First-principles data

* Ag1 F2 H4 Sb1 (space group I4/mmm, no. 139): rSCAN (remark: doubtful: it includes the strain energy of another functional's geometry) E_f -0.47 eV/atom
* Ag4AlGa3Te8 (space group Cm): HSE06 (remark: doubtful: it includes the strain energy of another functional's geometry) E_f -0.35 eV/atom
* Mo1 Se2 Te10 Ti4 W1 (space group Cm, no. 8): r2SCAN+rVV10 E_f -0.56 eV/atom
* CdBe2Se2S (space group Cc): MS0 (remark: doubtful: it includes the strain energy of another functional's geometry) E_f -0.84 eV/atom
* Mg6 S5 Se1 (space group C2/m, no. 12): HSE06 E_f -1.55 eV/atom
* Ge2 La1 Pt1 (space group Cmcm, no. 63): PET-OMat-S (machine-learned potential) E_f -0.95 eV/atom
* BaGeAs2 (space group I-42d): MACE-MPA-0 (machine-learned potential) E_f -0.57 eV/atom
* TiVMoPt (space group F-43m): WC (remark: doubtful: it includes the strain energy of another functional's geometry) E_f -0.43 eV/atom